Computed values

| Formula | Space group | System | Theory | Ionization potential (IP) [eV] |
|---|---|---|---|---|
| CaZn2As2 | P-3m1 | (11-20) surface, 8.4 Å film | PBE+D3 | 4.23 |
| high-temperature lanthanum borate(010) | - | 10.3 Å film | DFT (LDA) | 6.71 |